DFT results

| Formula | Symmetry | Functional | E_form [eV atom⁻¹] |
|---|---|---|---|
| GaAl(H2S)BrCl5·H2O | P-1 | r²SCAN+rVV10 | -1.19 |
| Cs3SrSiS4I | P21/c | DFT-r2SCAN | -1.63 |
| CuTa2HS4 | Pmma | HSE06+D3 | -0.99 |
| AlRe3O12 | Ia-3 | r²SCANh | -1.87 |